Simulation summary

When Hf5ZrRh4Cu2 (I4/mmm) is calculated with vdW-DF-cx (remark: doubtful: it includes the strain energy of another functional's geometry), the mixing enthalpy with respect to P4/mmm Hf3Rh2Cu and P4/mmm Zr3Rh2Cu is 5.613 meV atom⁻¹.